Computed values

We ran r²SCAN on HSE06 geometries on Te substituting for O (TeO) in monoclinic HfO<sub>2</sub> (charge -1, spin 1/2, on the O site with 3 Hf at a mean 2.08 Å, about C1 symmetry, nucleus: Hf with 6 O at 2.10 to 2.24 Å and 1 Te at 2.58 Å, with the most spin) and found that its Voronoi spin population of the atom is 0.331 electrons.